- AlW2Ti2C3 [P-6m2, no. 187], V_{Al}[0], Al-rich: DFT (r2SCAN) formation energy E_f 2.75 eV
- PdIrBa2 [P-3m1, no. 164]: DFT (r2SCAN) volume per atom 30.0 Å³/atom
- VAl2O4 [Imma, no. 74], (101) face: DFT (r2SCAN) surface energy γ 0.97 J/m²
- Pt7Ni3B [Amm2, no. 38]: DFT (r2SCAN) heat of formation -0.11 eV/atom